compound  case  method  remark  result
melt-quenched amorphous InGaZnO4 (quench rate 270 K/ps)  O atom (bonded to 1 In, 1 Ga and 1 Zn at 1.92 to 2.08 Å), defect-free quenched configuration #2  LAK on r2SCAN geometries  such values missed their lab check; a learned potential made the glass  NQCC C_Q for ¹⁷O -4.29 MHz
amorphous SiO2 surface with an OH density of 4.1 nm⁻²  etch step (*O)3Si(OH) + HCl(g) → (*O)2SiCl(OH) + *OH (HCl breaking the Si-O back bond), initial d(Si–O) = 1.60, 1.63, 1.64, 1.64 Å at one Si site, 1.45 nm² supercell  RPBE//r2SCAN+rVV10  r2SCAN+rVV10 missed its lab check on barriers; one patch of a glass that a learned potential made; one site of one small amorphous model; the surface is metastable, as it has a lower form  barrier height measured from the adsorbed state 1.44 eV; saddle-point energy relative to the separated reactants 1.41 eV; activation energy of the reverse reaction 1.29 eV